Calculated properties

Compound	Space group	System	Method	Calculated smallest direct gap [eV]	experiment
WS2	P6_3/mmc	+4.5% equibiaxial strain in (0001), other strain components zero	TASK	1.517	unstrained WS2 (P63/mmc): smallest direct gap 1.98 eV (300 K, A exciton transition energy, exciton binding not added)
GeBiGaSe4	-	two-dimensional structure, keeping the GeBiSbSe4 lattice	HSE06@PBE	1.157	-
Si2GeSn	P-4m2	under uniaxial strain of -1% in the [001] direction	GW (G₀W₀@PBE)	0.633	-
SrCaTi2O6	Cmmm	-1% biaxial strain parallel to (001)	GLLB-SC	4.213	-